First-principles data

Compound & Symmetry & System & Theory & Remark & Result \\
\hline
gaseous Al(OiPr)3 & - & name: triisopropoxoaluminium & binary-encounter-Bethe (BEB) theory on Hartree-Fock orbitals with an ωB97M-V threshold & not checked against measurements & electron-impact total ionization cross section (TICS) at 70 eV 30.1 Å²; electron-impact total ionization cross section (TICS) at 100 eV 29.8 Å²; electron-impact total ionization cross section (TICS) at 200 eV 24.2 Å²; electron-impact total ionization cross section (TICS) at 500 eV 14.4 Å²; electron-impact total ionization cross section (TICS) at 1000 eV 8.78 Å² \\
monoclinic ZrO2 & P21/c & Si on Zr's site, net spin 1 μB at charge +1 and 0 μB at charge 0, in a metastable form at charge 0 & HISS & it has rearranged away from the named sites; the host also self-traps holes; such barriers missed their lab check, and real ones can be far lower & Marcus hole-capture barrier, q = 0 0.00 eV \\
Ti(C$_2$H$_5$NO$_2$)(OH)$_3$(H$_2$O)$_2$⁺ (aq) & - & distorted octahedral, singlet, ligand bound by 1 carboxyl O, protonated at amine N; ligand, in any protonation state: glycinate & ωB97M-V/SMD//B3LYP-D4 with no outer waters & - & IAO charge on Ti 1.49 e; intrinsic atomic orbital charge on the glycinate ligand 0.24 e; IAO charge per coordinated H2O (avg.) 0.15 e; average IAO charge per hydroxide ligand -0.35 e; IAO charge on the most positive H 0.438 e \\
cubic gallium arsenide & - & substitutional beryllium impurity at the gallium site, -1 charge state, 1 × 10²⁰ defects per cm³, excluding phonon scattering by free carriers & HSE06 (partly with r2SCAN force constants) + T-matrix and Boltzmann transport & the same calculation in r2SCAN missed its lab check on dopants that give free carriers; the defect's scattering is probably a little low & lattice thermal conductivity κ$_L$ at 300 K including only the force-constant perturbation of the defect 42.2 W/m-K \\
the gas-phase reaction Zn(acac)2(py) → Zn(acac)2 + pyridine & - & acac: acetylacetonato, py: pyridine & a collision-limit estimate on ωB97M(2)//PBE0-D3(BJ) & not checked against measurements & log10 of the upper-bound first-order rate constant (s⁻¹) in the high-pressure limit at 200 °C 12.9 \\
amorphous Al$_2$O$_3$ surface bearing 7.2 OH groups per nm² & - & MoOCl4 adsorbed on a full inhibitor layer of aniline (bound by aniline + OH* → C6H6N* + H2O; 4.5 per nm²), lateral cell area 1.11 nm², under 10 Pa of gas & transition-state theory on rev-vdW-DF2//r2SCAN+rVV10 & not checked against measurements; one patch of a glass that a learned potential made; the adsorbed precursor is ionized, so this holds only at about one per cell; the slab has a lower form; with estimated vibrations & log₁₀ of the equilibrium fractional surface coverage of the undissociated molecule at 400 °C, reactions excluded -8.3 \\
wurtzite Al0.75Sc0.25N with Mg on 4.17% of the cation sites and Hf on 4.17% of the cation sites & - & stress-free, one quasi-random Al32Sc12Hf2Mg2N48 cell & r2SCAN+rVV10 & - & effective coordination number of Mg 4.0; mean bond distance of Mg to its bonded neighbours 2.065 Å; effective coordination number of N 3.8; mean bond distance of N to its bonded neighbours 1.943 Å \\
•Si≡Si3 defect near the HfO$_2$/Si(001) interface & - & 0.6 Å into the Si from interface 1, the upper (001) face of Si against HfO2, total charge 0, reaction: among the atoms of Si• + HF, a step that breaks Si-Si, Hf-F and O-H and forms Si-F, Si-H and O-Hf & r2SCAN+rVV10 & one path at one site in one model; an end point may not be fully relaxed; the path dips below its end; not checked against measurements & energy difference between final and initial states, E$_f$ − E$_i$ -0.10 eV \\